Compound	Symmetry	Case	Functional	Remark	Result
Ca$_{4}$Zn$_{3}$Sn(10-10) surface	R-3m, No. 166	7.5 Å thick layer	HSE06 hybrid DFT	-	density of states within about 0.2 eV of the Fermi level 0.567 states/eV per atom
BeCu(1 1 0) surface	Pm-3m, No. 221	3.8 Å thick layer	r²SCAN+D4	doubtful	density of states within about 0.2 eV of the Fermi level 0.429 states/eV per atom
ScHfN	P3m1	(11-20) surface, 6.4 Å film	r2SCAN meta-GGA	-	density of states within about 0.2 eV of the Fermi level 0.849 states/eV per atom
TaRh(1 0 1) surface	P4/mmm, No. 123	4.6 Å thick layer	r2SCAN meta-GGA	-	density of states within about 0.2 eV of the Fermi level 1.199 states/eV per atom
SrMgAg	P4/nmm	-	r²SCAN+SOC	-	density of states within about 0.2 eV of the Fermi level 0.649 states/eV per atom
Pd$_{6}$Ge$_{2}$As(10-10) surface	P-62m, No. 189	17.8 Å thick layer	HSE06 hybrid DFT	-	density of states within about 0.2 eV of the Fermi level 0.176 states/eV per atom
Ag$_{2}$Te$_{2}$Se(1 0 0) surface	C2/m, No. 12	13.8 Å thick layer	TASK	-	density of states within about 0.2 eV of the Fermi level 0.366 states/eV per atom
Li$_{2}$CuSn$_{2}$	I4$_{1}$/amd, No. 141	-	HSE06 hybrid DFT	-	density of states within about 0.2 eV of the Fermi level 0.225 states/eV per atom
Pd$_{8}$Ag(1 0 0) surface	I4/mmm, No. 139	8.3 Å thick layer	r2SCAN meta-GGA	-	density of states within about 0.2 eV of the Fermi level 1.759 states/eV per atom
V5Se2S2	C2/m	-	DFT-LDA	-	density of states within about 0.2 eV of the Fermi level 0.702 states/eV per atom
MnFe$_{2}$F$_{8}$(1 0 1) surface	I-42m, No. 121	8.7 Å thick layer	DFT (PBEsol)	not the ground state	density of states within about 0.2 eV of the Fermi level 0.658 states/eV per atom; spin polarisation near the Fermi level -42.31 %
CaLa$_{2}$Zn(0 0 1) surface	Immm, No. 71	18.4 Å thick layer	DFT-LDA	-	density of states within about 0.2 eV of the Fermi level 1.347 states/eV per atom
ScZrInGa	P4mm	(110) surface, 6.5 Å film	DFT (PBEsol)	doubtful	density of states within about 0.2 eV of the Fermi level 1.144 states/eV per atom
MgIrRhAl	F-43m	-	r2SCAN meta-GGA	-	density of states within about 0.2 eV of the Fermi level 0.247 states/eV per atom; mean Fermi velocity 9.951 10⁵ m/s
MnCuGa	P-6m2	(11-20) surface, 10.2 Å film	HSE06 hybrid DFT	-	density of states within about 0.2 eV of the Fermi level 0.255 states/eV per atom; spin polarisation near the Fermi level -21.12 %; largest spin moment on one atom 4.200 μB
ZrPt$_{7}$Si$_{2}$(1 0 0) surface	I4/mmm, No. 139	7.9 Å thick layer	r²SCAN+rVV10	-	density of states within about 0.2 eV of the Fermi level 0.407 states/eV per atom
TaNi$_{4}$Ga	C2/m, No. 12	-	r2SCAN meta-GGA	-	density of states within about 0.2 eV of the Fermi level 0.515 states/eV per atom
Ta3Mo5	I4mm	-	BEEF-vdW	-	density of states within about 0.2 eV of the Fermi level 0.508 states/eV per atom
NiTa$_{2}$Se$_{6}$	C2/m, No. 12	isolated sheet, 1L	DFT (PBEsol)	-	density of states within about 0.2 eV of the Fermi level 0.218 states/eV per atom
TiMo$_{3}$(0 1 0) surface	P2$_{1}$/m, No. 11	6.6 Å thick layer	r2SCAN meta-GGA	-	density of states within about 0.2 eV of the Fermi level 0.967 states/eV per atom
GaGeSb	R-3m	(10-11) surface, 14.5 Å film	HSE06 hybrid DFT	-	density of states within about 0.2 eV of the Fermi level 0.223 states/eV per atom
Nb$_{2}$PtAl$_{3}$(10-10) surface	P6$_{3}$/mmc, No. 194	13.5 Å thick layer	HSE06 hybrid DFT	-	density of states within about 0.2 eV of the Fermi level 0.344 states/eV per atom
Zr$_{2}$MoCu(1 1 0) surface	P4/mmm, No. 123	4.7 Å thick layer	MGGAC	-	density of states within about 0.2 eV of the Fermi level 0.811 states/eV per atom
TiRu$_{4}$Ge$_{3}$(1 0 0) surface	I4/mmm, No. 139	4.2 Å thick layer	r2SCAN meta-GGA	-	density of states within about 0.2 eV of the Fermi level 0.922 states/eV per atom